{"formula": "rhombohedral Al3PdHf2", "sg": "R-3m, #166", "xc": "PBEsol", "remark": "without LO-TO splitting", "highest optical phonon frequency at Γ [1/cm]": 475}